We ran PET-MAD-S 1.6 (machine-learned potential) on HfCdZn₄ (P4/mmm) and found that its elastic constant C44 is 37.77 GPa, its Poisson's ratio (Hill average) is 0.361, its longitudinal speed of sound in a polycrystal is 3.592 km/s, its transverse speed of sound in a polycrystal is 1.677 km/s and its elastic Debye temperature is 221.2 K.

We ran MVS on rock-salt GaN (Fm3̄m) (uniaxial strain ε = +1% along [001]) and found that its theoretical band gap is 1.90 eV. Experiment gives unstrained GaN (wurtzite, P63mc) a band gap of 3.42 eV (300 K).

We ran DFT (LDA) on K₂BeGeTe₄ (I4̄) and found that its hole mass (harmonic mean over directions) is 0.396 m_e.

We ran LMBJ on TiGe3C4 (P3m1) and found that its mean electron mass is 0.62 m_e.